DFT results

With LAK, we obtain for a neutral C monovacancy in Ti$_2$HfCN$_2$ in #164 (24-atom cell) a D(E) averaged from about 0.4 eV below to about 0.4 eV above E$_F$ of 0.310 states/eV per atom.
With rigid-ion Morse (force field), we obtain for Co$_2$TiSnO$_6$ in #146 a V/N of 11.0 Å3/atom.